Simulation summary

At the GGA-PBE level, Al5Sb4Bi (space group I-4m2) shows an effective mass of electrons of 0.06 m_e.
According to vdW-DF2, VAsO5 (space group P-1) has an effective mass of electrons of 4.00 m_e.